DFT results

Ru$_{2}$CuNi (Pmm2, #25) by DFT (PBEsol) -> lowest q = 0 optical phonon frequency ν$_{opt}$ (minus sign if imaginary) 131.9 cm-1, electron-phonon mass enhancement parameter λ 0.307, electron mean free path at 300 K 6.369 nm
AgI$_{3}$ (R$\bar{3}$m, #166) by BEEF-vdW -> lowest q = 0 optical phonon frequency ν$_{opt}$ (minus sign if imaginary) 27.72 cm-1
B$_{3}$As$_{2}$Sb (I$\bar{4}$m2, #119), 5 GPa by r2SCAN meta-GGA -> lowest q = 0 optical phonon frequency ν$_{opt}$ (minus sign if imaginary) 139.8 cm-1, orientation-averaged phonon thermal conductivity at 300 K 343.1 W/m-K, κ$_{L}$ perpendicular to c at 300 K 416.4 W/m-K, directionally averaged lattice thermal conductivity at 300 K without isotope scattering 421.7 W/m-K
GeSi$_{3}$ (P$\bar{6}$m2, #187) by PET-MAD-S 1.6 (machine-learned potential) -> lowest q = 0 optical phonon frequency ν$_{opt}$ (minus sign if imaginary) 73.26 cm-1
GaAl3P2Bi2 (R3m), +1.5% biaxial strain in the (0001) plane, other dimensions held by SG4 -> lowest q = 0 optical phonon frequency ν$_{opt}$ (minus sign if imaginary) 24.45 cm-1
PdAl (P2$_{1}$3, #198), strained +1.5% in shear between [110] and [001] by MACE-MPA-0 (machine-learned potential) -> lowest q = 0 optical phonon frequency ν$_{opt}$ (minus sign if imaginary) 103.9 cm-1
KGeP (P3m1) by DFT (PBEsol) -> lowest q = 0 optical phonon frequency ν$_{opt}$ (minus sign if imaginary) 97.43 cm-1
Tl$_{2}$BaSn$_{2}$Te$_{4}$ (C2/m, #12), -1.5% uniaxial deformation along [010] by DFT (PBEsol) -> lowest q = 0 optical phonon frequency ν$_{opt}$ (minus sign if imaginary) 23.35 cm-1